Computed values

Crystal, Case, Theory, Remark, Result
bare TiN(100), "reaction Ru(chd)(CO)3 → Ru(chd)(CO)2* + CO* (Ru(chd)(CO)3 = tricarbonyl(1,3-cyclohexadiene)ruthenium) at a full inhibitor layer of acetylacetone (enol) (bound by Hacac → C5H7O2* + ½ H2; 3.4 per nm²), 1.78 nm² cell, gas at 10 Pa", transition-state theory on optB88-vdW//r2SCAN+rVV10, "not checked against measurements; from a constrained structure, not a true saddle; its electronic state is in doubt; the final products' energy is unknown; with estimated vibrations", "log10 of the net rate per site in s⁻¹ at 150 °C, ignoring competing reactions -34.9; log10 of the net rate per site in s⁻¹ at 250 °C, ignoring competing reactions -28.7; log10 of the net rate per site in s⁻¹ at 350 °C, ignoring competing reactions -24.6"
Ru(0001) surface with a full monolayer of hydrogen adsorbed at fcc sites, "reaction HfCp(NMe2)3 → Hf(C5H5)(NMe2)2* + NMe2* (HfCp(NMe2)3 = (cyclopentadienyl)tris(dimethylamido)hafnium), supercell area 1.01 nm², p_gas = 10 Pa", transition-state theory on r2SCAN+rVV10, "this method missed its lab check on sticking probabilities; a lower path may exist; a lower, reacted state exists; another reaction may be faster; crowded by its periodic images; the product can fall back, so it assumes a further step that takes 1 s; with estimated vibrations", "log10 of the net rate per site in s⁻¹ at 150 °C, ignoring competing reactions -16.1; log10 of the net rate per site in s⁻¹ at 250 °C, ignoring competing reactions -16.0; log10 of the net rate per site in s⁻¹ at 350 °C, ignoring competing reactions -15.9; log10 of the net rate per site in s⁻¹ at 450 °C, ignoring competing reactions -15.8"
Cu(111) with an adatom, "reaction CuI(PMe3)* → CuI(PMe3)(g) at the added Cu atom (originally bonded to 3 Cu), 1.37 nm² cell", rev-vdW-DF2//r2SCAN+rVV10, not checked against measurements, desorption energy of the etching product 2.07 eV
low-density non-crystalline InGaZnO4 (mass density 4.75 g/cm³), "In atom (bonded to 6 O; 3.83 Å from the defect) at an O vacancy (charge 0; the missing O was bonded to 2 Ga and 1 Zn; nearest metals Zn at 1.3 Å, Ga at 1.6 Å, Ga at 1.7 Å, Ga at 3.5 Å and In at 3.8 Å)", r2SCAN, not checked against measurements; a learned potential made the glass; with the core hole its sign may differ, In 1s BE shift (initial state only) vs. mean In BE of the defect-free film -0.08 eV; initial-state chemical shift of the In 1s XPS binding energy from the same atom's defect-free value 0.05 eV
clean NiSi(010) surface (indexed in Pnma with b as the shortest axis), "N atom (in C6H18N3Si; bonded to 2 C and Si, and to Si of the surface) of reacted SiH(NMe2)3 (split into C6H18N3Si (on Si) and H (on Ni)), adsorbate coverage of 0.89 per nm²", PBEsol ΔSCF on r2SCAN+rVV10 geometries, "its lab check passed, but had no case like this; the thin slab distorts; the surface is metastable, as it has a lower form; other products may be lower", N 1s XPS peak position on a Fermi-referenced binding-energy scale calibrated with one measured line 400.25 eV
rutile TiO2, "(101) film at -2% biaxial strain, space group P21/c, the ideal rutile cell's axes, single domain at 0 K and fixed strain", PBEsol, the same calculation in r2SCAN+rVV10 missed its lab check; functionals disagree over twofold along one direction; undoped rutile TiO2 comes out much too soft, minimum principal static relative permittivity 190; middle eigenvalue of ε_static 218; maximum principal static relative permittivity 570
Pt-rich antiphase boundary on (1 1 1) with displacement vector 1/2[1 0 0] in fluorite PtAl2, -, PBEsol + spin-orbit coupling + Landauer transport, the same calculation in r2SCAN missed its lab check on pure metals' clean boundaries, ASR (area-specific resistance) 0.905 fΩ m²; average reflection probability R 44.7 %; area-normalized Landauer conductance 0.4937 ×10¹⁵ S/m²
CH2CH* → C2H2* + H* on the Sc/Si-terminated ScSi(010) surface (lattice constants c < a < b), -, harmonic transition-state theory on optB88-vdW//rev-vdW-DF2, the same calculation in rev-vdW-DF2 missed its lab check on barriers; the program warned about an electronic state, "300 °C reverse rate constant per site at unit coverages, log10(k/s⁻¹) 3.8"